Calculated properties

Within SOGGA, the CrNb4Si3(101) surface (#140) (10.9 Å film) is found to have a work function of 4.11 eV.
A (11-20) surface slab of SnInAu2 (about 8 Å thick (on the ordered crystal's own axes)) was studied in HSE03, where its work function equals 4.29 eV.
The (10-10) surface of Y3AsS2 (P-3m1) (10.2 Å film) was studied in DFT-LDA, where its work function equals 3.61 eV.
Within GGA-PBEsol, the InZn2Sc3(101) surface (#123) (9.5 Å film) is found to have a work function of 3.63 eV.
The (0001) surface of C40 TiSi2 (P6222) (8.7 Å film) was studied in HSE, where its work function equals 3.84 eV. As measured, TiSi2 (Fddd) has a work function of 3.95 eV.
the Ru2LaSi2N(100) surface (#139) (10.2 Å film) was studied in HSE, where its work function equals 4.35 eV.
the Cu4Ni4Pt(110) surface (#139) (10.7 Å film) was studied in rVV10 (remark: doubtful), where its work function equals 5.16 eV.
the La6GeTe5(010) surface (#12) (20.2 Å film) was studied in r²SCAN, where its work function equals 2.76 eV.
the CuAg2SbSe4(100) surface (#121) (11.5 Å film) was studied in GGA-PBEsol, where its work function equals 4.93 eV.
the Ir2RhTe6(110) surface (#12) (7.9 Å film) was studied in WC, where its work function equals 4.98 eV.
The (100) surface of RhAl8 (I4/mmm) (8.4 Å film) was studied in HSE, where its work function equals 3.97 eV.
A (10-11) surface slab of BiFr2F6 (about 8 Å thick (on the ordered crystal's own axes)) was studied in r²SCAN-L, where its work function equals 6.07 eV.
the GaCuPdCa(11-20) surface (#160) (12.8 Å film) was studied in HSE, where its work function equals 3.74 eV.
The (10-10) surface of In5Sn (R32) (9.9 Å film) was studied in r²SCAN, where its work function equals 4.06 eV.
Within HSE03, the Pd5Co(100) surface (#65) (3.8 Å film) is found to have a work function of 4.77 eV.
the AgNiPt2(11-20) surface (#166) (6.8 Å film) was studied in HSE, where its work function equals 4.50 eV.